GdAg3Se3 (R-3) by DFT (r2SCAN) → magnetic moment per atom 0.00 μB per atom
Cs6BaBr8(10-11) surface (R-3) by r2SCAN+rVV10 → specific surface energy 0.23 J/m²
Hf3BN2 (Immm), dilute Mn dopant by DFT-PBEsol → solution energy of Mn on the Hf site 3.23 eV, solution energy of Mn on the Hf site at saturation 3.45 eV, volume change per Mn atom substituting for Hf -3.3 Å^3
Cu8Hg4AuSi3Te8Se8 (C2) by r2SCAN+rVV10 → V/N 24.9 Å³/atom
LaGe (Cmcm), (150) surface by r2SCAN+rVV10 → work function φ 2.87 eV
Au6Hg5 (P63/mcm), (10-10) surface by DFT (r2SCAN) → specific surface energy 0.63 J/m²
Nb4FeP(110) surface (I422) by DFT (r2SCAN) → specific surface energy 2.62 J/m²
HgZn7Te8O32 (C2), (001) surface by DFT (r2SCAN) → specific surface energy 0.84 J/m²
CaZn2F6 (Pbcn) by hybrid DFT (HSE06) → calculated energy gap 6.96 eV
Ba2Ag2Se3 (C2/m) by r2SCAN+rVV10 → mass density 6.14 g/cm³, ΔE vs. competing phases 24 meV/atom, cohesive energy (E_coh) 4.09 eV atom⁻¹
InAl2N3 (Cmc21) by a fit to the RPA's screening (on r2SCAN's bands) → screening wavenumber 1.38 Å⁻¹
YFe5B2 (Immm) by DFT (r2SCAN) → shear modulus μ 102 GPa, elastic modulus 256 GPa
Ta2GaC MAX phase(0001) surface (P63/mmc) by DFT (r2SCAN) (remark: on the Ta side of (0001), next to Ta) → dissociation barrier of adsorbed NH3 (r2SCAN) 0.78 eV, adsorption energy ΔE_ads of NH3 dissociated into neighboring fragments, calculated with r2SCAN -2.37 eV, r2SCAN transition-state energy for NH3 dissociation -0.244 eV
SbS2 (C2/m), Sb antisite on the S site (Sb_S) by the study of a defect (r2SCAN+rVV10, against HSE06's band edges) → defect formation energy at mid-gap under the most favorable growth conditions 1.53 eV
MgIn2N2 (R-3m) by hybrid DFT (HSE06) → calculated energy gap 1.11 eV
CaPdIn5 (P4/mmm), (102) surface by DFT (r2SCAN) → specific surface energy 0.68 J/m²